First-principles data

formula	space group	case	method	density of states within about 0.2 eV of the Fermi level [states/eV per atom]
K2ZrMoSe6	P4/mmm	at 6 GPa	SCAN	0.557